{"compound": "TaIr6Ga", "space_group": "Fm-3m", "method": "r2SCAN meta-GGA", "volume per atom [Å^3/atom]": 14.5}
{"compound": "SrS (100) [Fm-3m]/CsICl2 (12-32) [R-3m]", "method": "r2SCAN+rVV10", "W_sep [J/m^2]": 0.214, "minimum distance across the interface d_min [Å]": 3.12, "interface dipole (ID) [eV]": 0.628}
{"compound": "Na2S (111) [Fm-3m]/CdS (110) [F-43m] heterostructure", "method": "r2SCAN+rVV10 with HSE06 band edges", "E_v(Na2S) - E_v(CdS) [eV]": -0.581, "E_c(Na2S) - E_c(CdS) [eV]": 0.894}
{"compound": "TiRu (110) [Pm-3m] contact on ZrO2 (100) [P42/nmc]", "method": "r2SCAN+rVV10 with HSE06 band edges", "remark": "this method failed a lab check: a barrier's change between two metals on one substrate", "electron injection barrier [eV]": 1.43, "hole injection barrier [eV]": 4.27}
{"compound": "CdSe/CdS interface, pseudomorphic on CdS0.5Se0.5(110)", "method": "HSE06 + spin-orbit coupling", "E_c(CdS) - E_c(CdSe) [eV]": 0.00914, "E_v(CdSe) - E_v(CdS) [eV]": 0.574, "calculated bandgap of CdSe [eV]": 1.35, "calculated bandgap of CdS [eV]": 1.94}
{"compound": "Fm-3m Na2S(110) on Fm-3m KCl(100)", "method": "r2SCAN+rVV10", "W_sep [J/m^2]": 0.440, "minimum distance across the interface d_min [Å]": 2.91, "interface dipole (ID) [eV]": 0.859}
{"compound": "CoPt (101) [P4/mmm]/HfB12 (111) [Fm-3m]", "method": "r2SCAN+rVV10", "minimum distance across the interface d_min [Å]": 2.08}
{"compound": "Ta3Co", "space_group": "P4/mmm", "method": "r2SCAN meta-GGA", "volume per atom [Å^3/atom]": 16.3}
{"compound": "MgO (100) [Fm-3m]/SnS (100) [Pnma]", "method": "r2SCAN+rVV10", "W_sep [J/m^2]": 0.441, "minimum distance across the interface d_min [Å]": 3.04, "interface dipole (ID) [eV]": -0.255}
{"compound": "Pnnm Pd2B(010) on P63mc BeO(11-20)", "method": "r2SCAN+rVV10", "minimum distance across the interface d_min [Å]": 2.33, "interface dipole (ID) [eV]": 0.487}
{"compound": "Ti (10-11) [P63/mmc]/LiBr (100) [Fm-3m]", "method": "r2SCAN+rVV10", "minimum distance across the interface d_min [Å]": 2.76, "interface dipole (ID) [eV]": 1.67}
{"compound": "LiZnBe5BO8", "space_group": "P-42m", "method": "r2SCAN meta-GGA", "G [GPa]": 127, "elastic modulus (E) [GPa]": 315}
{"compound": "Ni2In3 (01-11) [P-3m1]/Cu2CdSnTe4 (001) [I-42m]", "method": "r2SCAN+rVV10", "remark": "this method failed a lab check: work of separation", "W_sep [J/m^2]": 0.925}
{"compound": "ZnS", "space_group": "P42/mnm", "method": "r2SCAN meta-GGA", "B_0 [GPa]": 71, "experiment": "ZnS (cubic, F-43m): bulk modulus 77.1 GPa"}
{"compound": "HfTe2/GeSe monolayer", "method": "r2SCAN+rVV10 with HSE06 band edges", "remark": "this method failed a lab check: a barrier's change between two contacts, against spectra", "electron injection barrier [eV]": 1.58, "hole injection barrier [eV]": 0.294}
{"compound": "GdAlO3 (001) [Pnma]/Si (110) [Fd-3m] heterostructure", "method": "r2SCAN+rVV10 with HSE06 band edges", "remark": "4f levels left out", "E_v(GdAlO3) - E_v(Si) [eV]": -4.33, "E_c(GdAlO3) - E_c(Si) [eV]": 1.39, "experiment": "the interface of Si with GdAlO3 (hexagonal): conduction band offset 2.1 eV (GdAlO3's edge is the higher, film, internal photoemission)"}